First-principles data

| Compound | Symmetry | System | Functional | Remark | Result |
|---|---|---|---|---|---|
| beta-Ga2O3 | - | Al_Ga center, charge 0, at a 6-fold site of Ga, Cs symmetry, atom: the defect's Al, with 6 O as neighbours | DFT-r2SCAN | - | largest eigenvalue of the on-site force-constant matrix (all other atoms held fixed) 19.0 eV/Å²; second-largest eigenvalue of the single-atom Hessian (all other atoms frozen) 18.6 eV/Å²; on-site force constant along the softest direction (all other atoms fixed) 14.9 eV/Å² |
| As1 Ga1 | - | C_As-S_As, charge 0, Cs symmetry, atom: the defect's C, with 4 Ga as neighbours | DFT-r2SCAN | - | largest eigenvalue of the on-site force-constant matrix (all other atoms held fixed) 14.1 eV/Å²; second-largest eigenvalue of the single-atom Hessian (all other atoms frozen) 13.3 eV/Å²; on-site force constant along the softest direction (all other atoms fixed) 12.1 eV/Å² |
| ordered Hf0.5Zr0.5O2 | No. 7 | O_i-O_i, polar orthorhombic phase, Hf and Zr in alternate (001) planes, charge +2, at a 3-fold site of O, C1 symmetry, atom: the O with the 3rd shortest nearest-neighbour distance of the defect's 3, with 1 O, 2 Hf and 1 Zr as neighbours | DFT-r2SCAN | the structure may be metastable in r2SCAN | largest eigenvalue of the on-site force-constant matrix (all other atoms held fixed) 28.3 eV/Å²; second-largest eigenvalue of the single-atom Hessian (all other atoms frozen) 19.6 eV/Å²; on-site force constant along the softest direction (all other atoms fixed) 7.54 eV/Å² |
| wurtzite GaN | P63mc | B on Ga's site next to interstitial Be, charge 0, C1 but nearly Cs symmetry, atom: the defect's B, with 3 N and 1 Be as neighbours | DFT-r2SCAN | - | largest eigenvalue of the on-site force-constant matrix (all other atoms held fixed) 38.4 eV/Å²; second-largest eigenvalue of the single-atom Hessian (all other atoms frozen) 27.9 eV/Å²; on-site force constant along the softest direction (all other atoms fixed) 16.0 eV/Å² |
| 2H-MoS2 | P63/mmc | C on S's site next to W on Mo's site, 2H polytype, at the measured lattice, charge 0, Cs symmetry, atom: the defect's C, with 1 W and 2 Mo as neighbours | DFT-r2SCAN | - | largest eigenvalue of the on-site force-constant matrix (all other atoms held fixed) 17.8 eV/Å²; second-largest eigenvalue of the single-atom Hessian (all other atoms frozen) 15.8 eV/Å²; on-site force constant along the softest direction (all other atoms fixed) 14.6 eV/Å² |
| Mg1 O1 | - | B_Mg-Vac_Mg, charge -1, Cs symmetry, atom: the defect's B, with 3 O and 2 Mg as neighbours | DFT-r2SCAN | - | largest eigenvalue of the on-site force-constant matrix (all other atoms held fixed) 49.7 eV/Å²; second-largest eigenvalue of the single-atom Hessian (all other atoms frozen) 32.1 eV/Å²; on-site force constant along the softest direction (all other atoms fixed) 15.6 eV/Å² |
| h-BN | - | C_N-Mg_B, at the measured lattice, charge 0, C1 symmetry, atom: the defect's C, with 2 B and 1 Mg as neighbours | DFT-r2SCAN | - | largest eigenvalue of the on-site force-constant matrix (all other atoms held fixed) 55.0 eV/Å²; second-largest eigenvalue of the single-atom Hessian (all other atoms frozen) 17.3 eV/Å²; on-site force constant along the softest direction (all other atoms fixed) 4.30 eV/Å² |
| bixbyite In2O3 | - | Al_In-Si_In, charge +1, C1 symmetry, atom: the defect's Al, with 5 O as neighbours | DFT-r2SCAN | the structure may be metastable in r2SCAN; the defect has a further local mode, which wasn't calculated | largest eigenvalue of the on-site force-constant matrix (all other atoms held fixed) 19.2 eV/Å²; second-largest eigenvalue of the single-atom Hessian (all other atoms frozen) 17.1 eV/Å²; on-site force constant along the softest direction (all other atoms fixed) 12.2 eV/Å² |
| low quartz (SiO2) | - | S_O-Vac_Si, charge 0, C1 symmetry, atom: the defect's S, with 2 O and 1 Si as neighbours | DFT-r2SCAN | the defect's name may not fit its relaxed structure | largest eigenvalue of the on-site force-constant matrix (all other atoms held fixed) 33.0 eV/Å²; second-largest eigenvalue of the single-atom Hessian (all other atoms frozen) 31.1 eV/Å²; on-site force constant along the softest direction (all other atoms fixed) 16.0 eV/Å² |
| Al1 N1 | - | B_Al-Ca_Al, charge 0, Cs symmetry, atom: the defect's B, with 3 N as neighbours | DFT-r2SCAN | - | largest eigenvalue of the on-site force-constant matrix (all other atoms held fixed) 36.5 eV/Å²; second-largest eigenvalue of the single-atom Hessian (all other atoms frozen) 24.6 eV/Å²; on-site force constant along the softest direction (all other atoms fixed) 17.0 eV/Å² |
| O1 Zn1 | - | Al_Zn-Mg_Zn, charge +1, Cs symmetry, atom: the defect's Al, with 4 O as neighbours | DFT-r2SCAN | - | largest eigenvalue of the on-site force-constant matrix (all other atoms held fixed) 25.5 eV/Å²; second-largest eigenvalue of the single-atom Hessian (all other atoms frozen) 25.3 eV/Å²; on-site force constant along the softest direction (all other atoms fixed) 23.9 eV/Å² |
| rutile GeO2 | P42/mnm | N on O's site next to N on O's site, charge -1, C1 symmetry, atom: the defect's N with the longer distance to its nearest Ge, with 3 Ge as neighbours | DFT-r2SCAN | - | largest eigenvalue of the on-site force-constant matrix (all other atoms held fixed) 35.4 eV/Å²; second-largest eigenvalue of the single-atom Hessian (all other atoms frozen) 23.9 eV/Å²; on-site force constant along the softest direction (all other atoms fixed) 8.65 eV/Å² |
| tetragonal rutile SnO2 | - | Zn_Sn-H_i, charge -1, C1 symmetry, atom: the defect's H, with 1 O as neighbours | DFT-r2SCAN | - | largest eigenvalue of the on-site force-constant matrix (all other atoms held fixed) 40.6 eV/Å²; second-largest eigenvalue of the single-atom Hessian (all other atoms frozen) 4.36 eV/Å²; on-site force constant along the softest direction (all other atoms fixed) 1.81 eV/Å²; ΔZPE (H − D, harmonic approximation) 90 meV |